1. GeO2 on (001) germanium, Ge atom (bonded to 4 Ge at 2.45 to 2.46 Å; 8.4 Å into the Ge from the interface) in a stack: hybrid DFT (HSE06) (remark: one small model of the interface) ground-state Ge partial charge from intrinsic atomic orbitals 0.00 e